Formula & Space group & Functional & Remark & Energy of mixing from SnTe and CaTe in the Fm-3m structure [meV/atom] \\
\hline
Ca3SnTe4 & Pm-3m & PET-OMAD-S (machine-learned potential) & doubtful: the cell and its end members may not have kept one structure & 3.880 \\
CaSnTe2 & P4/mmm & RPA@r²SCAN & doubtful: it includes the strain energy of another functional's geometry & 9.400 \\
CaSn3Te4 (calcium tin telluride) & Pm-3m, no. 221 & r²SCAN & doubtful & 10.86 \\